Calculated properties

* trigonal CdMg₃S₃Te (P3m1, #156): DFT-PBEsol (remark: without LO-TO splitting) ω_max(Γ) 372 cm⁻¹
* orthorhombic TiCrO₂Cl₂ (Pmm2, #25): r²SCAN+rVV10 (remark: doubtful: it includes the strain energy of another functional's geometry) formation energy from the elements -2.34 eV atom⁻¹
* wurtzite magnesium telluride, +2.4% biaxial strain in the (11-20) plane, other dimensions held: RPBE computed lowest direct bandgap 2.268 eV [measured: unstrained MgTe (β, wurtzite, P63mc): band gap = 3.49 eV (direct)]
* rhombohedral MnTi₂SnO₆ (R3, #146), +2% biaxial strain in the (0001) plane: DFT-PBEsol (0001) out-of-plane strain -1.645 %
* orthorhombic ScSbO₄ (Cmmm, #65): mBJ (remark: doubtful: the differences between the cells may be largely numerical noise or rounding) hole eff. mass (directional harmonic avg.) 2.222 m_e
* CsCl-type lithium auride: AM05 incompressibility 73 GPa
* hexagonal manganese mononitride (P6₃mc, #186), -1% biaxial strain in the (0001) plane: DFT-PBEsol magnetization M 0.62 μB/atom
* rhombohedral ordered Mg₀.₅Zn₀.₅O (R-3m, #166): SevenNet-0 (machine-learned potential) energy relative to the Cm phase 34.64 meV per atom
* orthorhombic GeSi₂O₆ (C222, #21), +0.5% biaxial strain in the (001) plane: DFT (LDA) longest O–neighbour distance in the first coordination sphere 1.721 Å, (001) out-of-plane strain -0.630 %
* CaF2-type cobalt disilicide, -1.5% biaxial strain in the (110) plane: DFT-PBEsol lowest zone-center optical phonon frequency (negative if imaginary) 340.3 cm⁻¹
* tetragonal Ba₂ZrTiO₆ (P4/mmm, #123), +1.6% uniaxial strain along [110], other dimensions held: DFT-PBEsol elastic strain energy 2.956 meV per atom, uniaxial stress (+ tensile, − compressive) 4.673 GPa
* V₂CO₂, 2D form: DFT-PBE average DOS within approximately ±0.2 eV of the Fermi level 0.350 states/eV per atom
* trigonal K₂BaMgP₂O₈ (P-3m1, #164), -1% biaxial strain in the (0001) plane: PET-OMat-S+D3(BJ) (machine-learned potential) average volume per atom 13.1 Å³ per atom
* orthorhombic GeSc₂Se₂Te₂ (Imm2, #44), -0.5% uniaxial strain along [010]: DFT-PBEsol elastic strain energy 0.367 meV per atom, uniaxial stress (+ tensile, − compressive) -0.770 GPa
* monoclinic ordered Cd₀.₈₇₅Hg₀.₁₂₅Te (Cm, #8): SevenNet-0 (machine-learned potential) average volume per atom 36.5 Å³ per atom
* body-centered cubic metallic silver: DFT-PBE average DOS within approximately ±0.2 eV of the Fermi level 0.290 states/eV per atom, Fermi-surface average of vF 13.62 10⁵ m/s, elastic stiffness constant C11 81.96 GPa, elastic stiffness constant C12 90.30 GPa, elastic stiffness constant C44 52.80 GPa
* orthorhombic ordered NiGe₀.₅Si₀.₅ (Pmn2₁, #31), +3% uniaxial strain along [100]: DFT-PBE average DOS within approximately ±0.2 eV of the Fermi level 0.274 states/eV per atom, elastic strain energy 3.801 meV per atom, uniaxial stress (+ tensile, − compressive) 2.933 GPa
* tetragonal ordered Hf₀.₅Zr₀.₅S₂ (P-4m2, #115): DFT-PBEsol lowest zone-center optical phonon frequency (negative if imaginary) -62.24 cm⁻¹
* trigonal Cd₂HgSe₃ (P3m1, #156): r²SCAN+D3(BJ) average volume per atom 28.6 Å³ per atom
* monoclinic HgZn₇SeTe₇ (Pm, #6): DFT-PBE formation energy from the elements -0.43 eV atom⁻¹
* hexagonal HfAl (P-6m2, #187): vdW-DF-cx computed band gap 0.00 eV
* VNbO4 (Cmmm): DFT-PBEsol average volume per atom 10.8 Å³ per atom
* hexagonal ordered Ge₀.₇₅Si₀.₂₅ (P-6m2, #187), +2% uniaxial strain along [0001], other dimensions held: GFN1-xTB (tight binding) elastic strain energy 3.845 meV per atom, uniaxial stress (+ tensile, − compressive) 2.541 GPa
* Pb2SSe, sheet, +2% uniaxial strain in its plane, at right angles to a shortest lattice vector, other dimensions held: DFT-PBE computed lowest direct bandgap 1.530 eV
* HfWO4 (Cmmm), -1.5% biaxial strain in the (001) plane: DFT-PBE average DOS within approximately ±0.2 eV of the Fermi level 0.769 states/eV per atom, elastic strain energy 4.891 meV per atom, ⟨σ∥⟩ (tension positive) -4.276 GPa
* tetragonal Sr₃SnTi₂O₉ (P4/mmm, #123): DFT-PBE (remark: doubtful) hole eff. mass (directional harmonic avg.) 1.205 m_e
* Sn2GeSi (P-4m2): HSE06+D3(BJ) (remark: doubtful: the step to a band edge, which was taken from another method's bands, may not hold here) computed lowest direct bandgap 0.643 eV
* cubic ScTaFe₂ (Fm-3m, #225), on the lattice of TiTaFe2: PW91 (remark: doubtful) average DOS within approximately ±0.2 eV of the Fermi level 0.257 states/eV per atom
* zinc-blende ZnTe, -3% biaxial strain in the (110) plane: r²SCAN+D3(BJ) elastic strain energy 16.63 meV per atom, ⟨σ∥⟩ (tension positive) -3.218 GPa
* monoclinic Cs₄Cr₂S₅ (Cm, #8): DFT-HSE06 computed band gap 1.90 eV
* hexagonal HfMoN₂ (P-6m2, #187), -2% uniaxial strain along [1-100]: DFT (LDA) average DOS within approximately ±0.2 eV of the Fermi level 0.270 states/eV per atom, Fermi-surface average of vF 2.666 10⁵ m/s
* rhombohedral nickel gallium oxide (R3m, #160), +2.25% uniaxial strain along [0001]: DFT-PBE length of lattice vector a 5.908 Å, lattice parameter c 14.90 Å, D_calc 5.799 g/cm^3, average nearest-neighbor distance 1.964 Å, min. Ni–1NN distance 1.954 Å, longest Ni–neighbour distance in the first coordination sphere 2.113 Å